Calculated properties

At the r2SCAN shifted to the HSE06 gap level, monoclinic GaAg$_{2}$CaF$_{8}$ (space group P2/m, no. 10) shows a long-wavelength refractive index of 2.09, a clamped-ion dielectric permittivity ε(∞) of 4.37, a n at 589 nm of 1.40, a long-wavelength birefringence of 1.321, a birefringence Δn at 589 nm of 0.761 and a direct absorption onset at α = 1 μm⁻¹ of 0.97 eV.

According to r2SCAN+U+rVV10 shifted to the HSE06 gap, cubic Mn$_{3}$CaCs$_{4}$Cl$_{12}$ (space group Im$\bar{3}$m, no. 229) has a long-wavelength refractive index of 1.75, a clamped-ion dielectric permittivity ε(∞) of 3.06, a n at 589 nm of 1.78, a reciprocal dispersive power of 42, a direct absorption onset at α = 1 μm⁻¹ of 5.76 eV and a theoretical blueshift of the absorption onset from the bandgap of 0.23 eV.

According to r2SCAN+U shifted to the HSE06 gap, CsCaUBr6 (space group P-31c) has a long-wavelength refractive index of 1.68, a clamped-ion dielectric permittivity ε(∞) of 2.81, a n at 589 nm of 1.71, a long-wavelength birefringence of 0.013, a birefringence Δn at 589 nm of 0.016 and a reciprocal dispersive power of 23.

According to r2SCAN shifted to the HSE06 gap, monoclinic Nb$_{2}$Ti$_{2}$Cu$_{3}$O$_{12}$ (space group C2/m, no. 12) has a long-wavelength refractive index of 2.38, a clamped-ion dielectric permittivity ε(∞) of 5.65, a n at 589 nm of 2.49, a long-wavelength birefringence of 0.015, a birefringence Δn at 589 nm of 0.020 and a reciprocal dispersive power of 15.

At the r2SCAN+U+rVV10 shifted to the HSE06 gap level, Sr2CrO3Br (space group P4/nmm) shows a long-wavelength refractive index of 1.95, a clamped-ion dielectric permittivity ε(∞) of 3.80, a n at 589 nm of 1.99, a long-wavelength birefringence of 0.021, a birefringence Δn at 589 nm of 0.020 and a reciprocal dispersive power of 33.

At the r2SCAN+rVV10 shifted to the HSE06 gap level, trigonal PaLiKCl$_{6}$ (space group P$\bar{3}$1c, no. 163) shows a long-wavelength refractive index of 1.64, a clamped-ion dielectric permittivity ε(∞) of 2.69, a n at 589 nm of 1.66, a long-wavelength birefringence of 0.016, a birefringence Δn at 589 nm of 0.018 and a reciprocal dispersive power of 47.

According to r2SCAN shifted to the HSE06 gap, Ba2TbO3Cl (space group P4/nmm) has a long-wavelength refractive index of 1.87, a clamped-ion dielectric permittivity ε(∞) of 3.51, a n at 589 nm of 1.91, a long-wavelength birefringence of 0.031, a birefringence Δn at 589 nm of 0.033 and a reciprocal dispersive power of 41.

According to r2SCAN+rVV10 shifted to the HSE06 gap, monoclinic TlKSiS$_{3}$ (space group C2/m, no. 12) has a long-wavelength refractive index of 2.23, a clamped-ion dielectric permittivity ε(∞) of 4.99, a n at 589 nm of 2.35, a long-wavelength birefringence of 0.150, a birefringence Δn at 589 nm of 0.189 and a reciprocal dispersive power of 13.